Computed values

AM05 predicts that TaMoN2 in P-3m1 has a heat of formation of -1.0 eV atom⁻¹.
DFT-r2SCAN gives Co2PtSi6 in P-3m1 a heat of formation of -0.4 eV atom⁻¹.
DFT (LDA) predicts that Sc2InAlO6 in R3 (ordered, space group R3, 54% unlike pairs) has a heat of formation of -3.3 eV atom⁻¹.
DFT-r2SCAN predicts that VTiNbO6 in Cm (remark: doubtful: it includes the strain energy of another functional's geometry) has a heat of formation of -3.0 eV atom⁻¹.
PET-OMat-S (machine-learned potential) gives B20 PtAl a heat of formation of -1.1 eV atom⁻¹. When it is measured, the formation enthalpy is -47.95 kcal/mol (298 K).
PBE+U predicts that SrHoFe2O5 in P4/nmm has a heat of formation of -2.6 eV atom⁻¹.
DFT (LDA) gives Zr2TiSnS8 in C2/m a heat of formation of -1.3 eV atom⁻¹.
TPSS gives LaYAl2O6 in P4/mmm (remark: doubtful: it includes the strain energy of another functional's geometry) a heat of formation of -3.4 eV atom⁻¹.
DFT-r2SCAN predicts that Cd2Zn3O5 in Imm2 has a heat of formation of -1.4 eV atom⁻¹.
r²SCAN+rVV10 gives TaSTe in R3m (remark: doubtful: it includes the strain energy of another functional's geometry) a heat of formation of -0.8 eV atom⁻¹.
DFT-PBE predicts that Zn2HfSnO6 in R3 (remark: doubtful: it includes the strain energy of another functional's geometry) has a heat of formation of -2.0 eV atom⁻¹.
DFT (LDA) predicts that Ni3Ga2Sb2 in C2/m (remark: doubtful: it includes the strain energy of another functional's geometry) has a heat of formation of -0.3 eV atom⁻¹.